Simulation summary

Within r2SCAN+rVV10, SO₂ on the bare p(2×2)-reconstructed Ge(100) surface with buckled dimers (coverage 0.78 per nm², intact) is found to have a shortest bond from adsorbate S to surface Ge of 2.47 Å, a shortest bond from adsorbate O to surface Ge of 1.93 Å and a largest change in d(S–O) from the free to the adsorbed molecule of 0.157 Å.